Compound; Space group; Case; Method; Area fraction of the dominant facet family in the Wulff shape [%]; Equilibrium morphology flatness; Elongation of the crystal's equilibrium form; Area fraction of {001} facets in the Wulff shape [%]
Pa2C2BrCl; P4mm; face: (0 0 1); DFT-r2SCAN; 82; 12.63; 1; 82